Calculated properties

formula & case & functional & min. Cr-Br distance (centre to ligand) [Å] & maximum centre-to-ligand Cr–Br distance [Å] & θ_min(Br–Cr–Br) [deg] & widest angle at chromium between two Cr–Br bonds [deg] \\
\hline
gaseous CrBr3⁻ & quintet, anion of: chromium tribromide & ωB97X-D3(BJ) & 2.407 & 2.431 & 111 & 138 \\